{"compound": "reduced-density amorphous InGaZnO4 (ρ = 5.53 g cm⁻³)", "system": "O atom (bonded to 3 In; 3.28 Å from the defect) at interstitial H (charge +1; as a hydroxyl; nearest metals Zn at 2.5 Å, Zn at 2.5 Å, In at 2.8 Å, Zn at 3.4 Å and In at 3.5 Å)", "method": "r2SCAN meta-GGA", "remark": "such values missed their lab check; a learned potential made the glass", "quadrupole coupling C_Q of ¹⁷O [MHz]": 3.68, "field-gradient asymmetry η": 0.67}
{"compound": "monoclinic HfO2", "space_group": "P21/c, no. 14", "system": "Si at the Hf position (Si(Hf)), charge -1, C1 symmetry", "method": "HSE06 at r2SCAN's lattice", "mean distance from Si to 3 O neighbours (for the defect's Si) [Å]": 1.675}